DFT-PBEsol predicts that AgPd3 (Cmmm) has a mean density of states in a window of roughly ±0.2 eV centred on EF of 1.139 states/eV per atom, an average Fermi velocity of 3.314 10⁵ m/s, a Hill-averaged shear modulus GH of 59.39 GPa, a Young's modulus E in the Hill approximation of 160.6 GPa, a ν_VRH of 0.352 and a longitudinal sound speed in the polycrystalline material of 4.686 km/s.
DFT (LDA) predicts that Li2Lu2Pd2SnSi (R3m) (remark: doubtful: it includes the strain energy of another functional's geometry) has an E_form of -0.78 eV atom⁻¹.
revPBE0 gives LiMgNaSe4Zr (P2/m) (-1.5% uniaxial strain along [100]) a calculated bandgap energy of 2.01 eV.
DFT-r2SCAN predicts that AlCSc2Sn (P4/mmm) has a mean density of states in a window of roughly ±0.2 eV centred on EF of 0.467 states/eV per atom.
PET-OMat-S (machine-learned potential) predicts that Ga2Pt2Zn (P-3m1) has a single-crystal elastic constant C44 of 47.14 GPa, a ν_VRH of 0.345, a longitudinal sound speed in the polycrystalline material of 4.017 km/s, a transverse elastic wave velocity in the polycrystal of 1.955 km/s and a Debye temperature from elastic constants of 255.5 K.
DFT (LDA) gives SZr3 (P6322) a Hill-averaged shear modulus GH of 41.73 GPa, a Young's modulus E in the Hill approximation of 112.8 GPa, a single-crystal elastic constant C11 of 183.0 GPa, a single-crystal elastic constant C12 of 93.64 GPa, a single-crystal elastic constant C13 of 102.5 GPa and a single-crystal elastic constant C33 of 171.7 GPa.
DFT-HSE06 predicts that B-O5Ta2 (C2/c) (-4.5% uniaxial strain along [100], other dimensions held) has a me* of 1.21 m₀.
DFT-r2SCAN predicts that AlGa3N2P2 (Pm) has a lattice parameter a of 4.883 angstrom, a b lattice parameter of 3.515 angstrom, a cell parameter along the c axis of 7.127 angstrom, a ρ of 4.427 g/cm³, a mean distance to the closest neighbouring atom of 2.031 angstrom and a cell angle beta (conventional cell) of 90.20 deg.
AM05 predicts that ordered ScAs0.5Sb0.5 (R-3m) (remark: doubtful: it includes the strain energy of another functional's geometry) has an energy per atom referenced to the P4/mmm atomic arrangement of -52.36 meV/atom.
PET-OMat-S (machine-learned potential) gives Hf2Si (I4/mcm) a V/N of 18.7 A^3/atom.
DFT-r2SCAN predicts that Cd3SSnTe3 (Cm) (on the lattice of Pb3SnTe3S) has a me* of 0.17 m₀.
PBEsol+DMFT predicts that MnO4Pt (C2/m) has a largest long-lived d-shell local moment in the paramagnetic state of 3.000 μB and a max. d-shell μ_inst of 3.192 μB.
PBEsol+SOC gives CoIr4Ta3 (P4/mmm) a magnetic moment per atom of 0.30 μB per atom.
rMS-RPBEl gives BaSb3 (P21/c) (remark: doubtful: it includes the strain energy of another functional's geometry) an E_form of -0.49 eV atom⁻¹.
DFT-r2SCAN predicts that AuLa3N3 (P4/mmm) has a mean density of states in a window of roughly ±0.2 eV centred on EF of 0.254 states/eV per atom, a Hill-averaged shear modulus GH of 65.41 GPa, a Young's modulus E in the Hill approximation of 167.3 GPa, a single-crystal elastic constant C11 of 197.4 GPa, a single-crystal elastic constant C12 of 83.23 GPa and a single-crystal elastic constant C13 of 74.18 GPa.
LAK gives O4ScTa (P21) (remark: doubtful) a directionally averaged hole effective mass (harmonic mean) of 3.171 m₀.
DFT-r2SCAN gives CeP4Rh4Y3 (C2) a lattice parameter a of 5.593 angstrom, a b lattice parameter of 14.30 angstrom, a cell parameter along the c axis of 5.593 angstrom, a ρ of 6.996 g/cm³, a mean distance to the closest neighbouring atom of 2.554 angstrom and a cell angle beta (conventional cell) of 90.22 deg.
rVV10 gives FOP (P21) (+2.4% uniaxial strain along [001]) a me* of 1.59 m₀.
TM gives Cl2GeSc2 (R-3m) a calculated bandgap energy of 0.00 eV.
DFT-PBEsol predicts that CoRu (P-3m1) has a V/N of 12.1 A^3/atom.
DFT-PBEsol predicts that AlCo4Hf3 (R-3m) (on the lattice of Hf3Ru4Al) has a mean density of states in a window of roughly ±0.2 eV centred on EF of 0.428 states/eV per atom, a Hill-averaged shear modulus GH of 65.68 GPa, a Young's modulus E in the Hill approximation of 166.0 GPa, a single-crystal elastic constant C11 of 205.1 GPa, a single-crystal elastic constant C12 of 68.22 GPa and a single-crystal elastic constant C13 of 74.39 GPa.
DFT-r2SCAN predicts that FHNa2 (P4/mmm) has a V/N of 12.6 A^3/atom.
Measurements on Cl6Rb2Te (Fm-3m) find a = 10.233 Å (K2PtCl6 type, single crystal, Weissenberg and precession X-ray) and a density of 3.146 g/cm³. DFT-PBEsol gives vacancy-ordered double perovskite Cl6Rb2Te a lattice parameter a of 10.20 angstrom, a ρ of 3.200 g/cm³ and a mean distance to the closest neighbouring atom of 2.776 angstrom.
DFT-PBEsol predicts that C3N3Ta4V2 (P3m1) (on the lattice of V2W4C3N3) has a calculated bandgap energy of 0.00 eV.